formula	space group	case	theory	remark	result
amorphous Ga-Zn oxide (Ga:Zn = 1:2)	-	Ga atom (neighbours O at 1.81, 1.89 and 1.90 Å; H at 1.62 Å; nearest metal Ga at 2.98 Å; 1.62 Å from the defect) at an O vacancy holding one H (charge +1; as H on metal; the missing O was bonded to 1 Ga and 3 Zn; nearest metals Ga at 1.8 Å, Zn at 2.3 Å, Zn at 2.4 Å, Zn at 2.5 Å and Zn at 3.6 Å)	LAK ΔSCF on r²SCAN geometries	not checked against measurements; a learned potential made the glass; without the cell's charged background, about 0.2 eV higher per unit of positive charge	core-level Ga 2p binding-energy shift (relative to its element's mean in the defect-free film) 0.37 eV
a-InGaZnO (In:Ga:Zn = 2:3:1)	-	Ga atom (neighbours O at 1.77, 1.83, 1.86 and 1.88 Å; nearest metal Ga at 3.03 Å; 2.3 Å from the defect) at interstitial H (charge +1; as a hydroxyl; nearest metals Ga at 2.3 Å, Zn at 2.5 Å, In at 2.6 Å, Ga at 3.0 Å and In at 3.2 Å)	r²SCAN ΔSCF	not checked against measurements; a learned potential made the glass; without the cell's charged background, about 0.2 eV higher per unit of positive charge	core-level Ga 2p binding-energy shift (relative to its element's mean in the defect-free film) 0.09 eV
Al₂O₃-on-GaN heterostructure with (0001) substrate orientation	-	Ga atom (bonded to 3 N at 1.91 to 1.93 Å and 1 O at 1.99 Å; 3.9 Å from the defect's centre; 0.9 Å into the GaN from the interface at the Ga face (0001) of GaN) at an O vacancy with added H (charge +3; 2.7 Å into the amorphous Al2O3 from the interface at the Ga face (0001) of GaN) in a stack	PBEsol ΔSCF on HSE06 geometries	atoms' shifts narrowly missed their lab check; one small model of the interface; the glass has partly ordered; includes a wider rearrangement of the stack; atoms move off their sites; the passivant doesn't stay bonded at the defect	core-level Ga 2p binding-energy shift (relative to the same atom without the defect) 1.13 eV; initial-state part of the Ga 2p shift (relative to the same atom without the defect) 1.17 eV; final-state (screening) part of the Ga 2p shift (relative to the same atom without the defect) -0.04 eV
amorphous Ga-Zn oxide (Ga:Zn = 2:1)	-	Ga atom (neighbours O at 1.83, 1.85 and 1.95 Å; H at 1.52 Å; nearest metal Ga at 2.72 Å; 1.52 Å from the defect) at an O vacancy holding one H (charge -1; as H on metal; the missing O was bonded to 3 Ga; nearest metals Ga at 1.6 Å, Ga at 1.7 Å, Ga at 2.2 Å, Zn at 3.3 Å and Ga at 3.5 Å)	r²SCAN ΔSCF	not checked against measurements; a learned potential made the glass; metals trap two of the electrons; without the cell's charged background, about 0.2 eV higher per unit of positive charge	core-level Ga 2p binding-energy shift (relative to its element's mean in the defect-free film) -0.49 eV
Al2SiO5 on GaN(0001)	-	Ga atom (bonded to 1 H at 1.83 Å and 4 N at 1.96 to 2.02 Å; bonded to the added H; 4.2 Å into the GaN from the interface at the N face (000-1) of GaN) at interstitial H (charge -1; 4.9 Å into the GaN from the interface at the N face (000-1) of GaN) in a stack	HSE06 ΔSCF	atoms' shifts narrowly missed their lab check; one small model of the interface	core-level Ga 2p binding-energy shift (relative to the same atom without the defect) -0.70 eV
a-InGaZnO (In:Ga:Zn = 10:1:1)	-	random atom, pristine structure	LAK ΔSCF on r²SCAN geometries	not checked against measurements; a learned potential made the glass	core-level Ga 2p binding-energy shift (relative to its element's mean in the defect-free film, mean over 14 sites) 0.02 eV; core-level Ga 2p binding-energy shift (relative to its element's mean in the defect-free film, lowest of 14 sites) -0.35 eV; core-level Ga 2p binding-energy shift (relative to its element's mean in the defect-free film, highest of 14 sites) 0.43 eV; scatter (1σ) of the core-level Ga 2p binding-energy shift (over 14 sites) 0.20 eV; core-level Ga 2p binding-energy shift (relative to its element's mean in the defect-free film, mean over the 9 sites where it's bonded to 4 O) 0.02 eV; core-level Ga 2p binding-energy shift (relative to its element's mean in the defect-free film, mean over the 5 sites where it's bonded to 5 O) 0.02 eV
Al₂O₃ on GaAs(001) with Ga termination	-	Ga atom (bonded to 1 O at 2.08 Å and 2 As at 2.62 to 2.66 Å; 0.0 Å from the defect's centre; 0.1 Å into the GaAs from the interface) at a Ga dangling bond (backed by two As and one O) (charge -1; 0.1 Å into the GaAs from the interface) in a stack	r²SCAN ΔSCF on HSE06 geometries	atoms' shifts narrowly missed their lab check; one small model of the interface	core-level Ga 2p binding-energy shift (relative to the same atom without the defect) -1.11 eV
ordered Hf₀.₅Zr₀.₅O₂	Pc, #7	substitutional N on the O site adjacent to substitutional Ga on the Hf site (N_O–Ga_Hf), polar orthorhombic phase, Hf and Zr in alternate (001) planes, charge +2, on the O site with 2 Hf at 2.12 to 2.24 Å and 2 Zr at 2.15 to 2.26 Å, atom: Ga with 4 O at 1.85 to 2.02 Å and 1 N at 1.96 Å, part of the defect	r²SCAN ΔSCF	such values missed their lab check, which had only other elements	core-level Ga 2p binding-energy shift (relative to Ga on Hf's site at charge -1) 0.28 eV; initial-state part of the Ga 2p shift (relative to Ga on Hf's site at charge -1) 0.39 eV; final-state (screening) part of the Ga 2p shift (relative to Ga on Hf's site at charge -1) -0.11 eV
amorphous Ga-Zn oxide (Ga:Zn = 1:1)	-	Ga atom (neighbours O at 1.80, 1.80, 1.87 and 1.88 Å; nearest metal Zn at 2.73 Å; 3.31 Å from the defect) at interstitial H (charge +1; as a hydroxyl; nearest metals Zn at 2.4 Å, Zn at 2.4 Å, Zn at 2.6 Å, Ga at 2.7 Å and Zn at 2.7 Å)	HSE06 ΔSCF on r²SCAN geometries	not checked against measurements; a learned potential made the glass; includes a lasting rearrangement of the glass; without the cell's charged background, about 0.2 eV higher per unit of positive charge	core-level Ga 2p binding-energy shift (relative to its element's mean in the defect-free film) -0.42 eV
a-In-Ga-O (cation ratio In:Ga = 1:1)	-	Ga atom (neighbours O at 1.84, 1.89, 1.92 and 2.01 Å; H at 1.71 Å; nearest metal Ga at 2.90 Å; 1.71 Å from the defect) at interstitial H (charge -1; as H on metal; nearest metals Ga at 1.7 Å, Ga at 2.0 Å, In at 3.1 Å, In at 3.1 Å and In at 3.3 Å)	LAK ΔSCF on r²SCAN geometries	not checked against measurements; a learned potential made the glass; usually not the lowest form at this charge; without the cell's charged background, about 0.2 eV higher per unit of positive charge	core-level Ga 2p binding-energy shift (relative to its element's mean in the defect-free film) -0.32 eV
a-InGaZnO (In:Ga:Zn = 2:1:1)	-	nearest metal to an H on metal at an O vacancy holding one H (charge -1; with two electrons trapped on metals)	LAK ΔSCF on r²SCAN geometries	not checked against measurements; a learned potential made the glass; without the cell's charged background, about 0.2 eV higher per unit of positive charge; most sites may ionize in a larger cell; some sites aren't minima in HSE06; some sites include a lasting rearrangement of the glass; most sites are probably less stable than at charge +1	core-level Ga 2p binding-energy shift (relative to its element's mean in the defect-free film, mean over 10 sites where that is Ga) -0.09 eV; core-level Ga 2p binding-energy shift (relative to its element's mean in the defect-free film, lowest of 10 sites where that is Ga) -0.66 eV; core-level Ga 2p binding-energy shift (relative to its element's mean in the defect-free film, highest of 10 sites where that is Ga) 0.28 eV
a-In-Ga-O (cation ratio In:Ga = 1:2)	-	Ga atom (neighbours O at 1.84, 1.90 and 1.94 Å; H at 1.53 Å; nearest metal Ga at 3.02 Å; 1.53 Å from the defect) at an O vacancy holding one H (charge -1; as H on metal; the missing O was bonded to 3 Ga; nearest metals Ga at 1.6 Å, In at 2.2 Å, Ga at 2.3 Å, Ga at 2.9 Å and Ga at 3.4 Å)	r²SCAN ΔSCF	not checked against measurements; a learned potential made the glass; metals trap two of the electrons, and in HSE06 such forms are almost never as stable as charge +1; without the cell's charged background, about 0.2 eV higher per unit of positive charge	core-level Ga 2p binding-energy shift (relative to its element's mean in the defect-free film) -0.35 eV